First-principles data

LDA gives a neutral N interstitial in Mo12IrNiAl2 in Pmm2 (32-atom supercell, referenced to the pure elements) (remark: doubtful: it includes the strain energy of another functional's geometry) a formation enthalpy of -0.68 eV.
TM gives MnGaAlO$_4$ in Cmcm, No. 63 (remark: not the ground state) a highest spin magnetic moment among all atomic sites of 0.955 Bohr magnetons.
MACE-MPA-0+D3(BJ) (machine-learned potential) gives CsLiCuAgBr$_4$ in C2, No. 5 an E$_{form}$ of -1.16 eV atom⁻¹.
HISS gives substitutional selenium on the niobium site in Ba$_3$SrNb$_2$O$_9$ in P$\bar{3}$m1, No. 164 (1 in 4) a calculated largest gap near E$_F$ of 2.029 eV, a calculated gap between the highest occupied and lowest unoccupied levels of 1.775 eV, a net spin magnetic moment per cell of 1 Bohr magnetons and a highest spin magnetic moment among all atomic sites of 0.168 Bohr magnetons.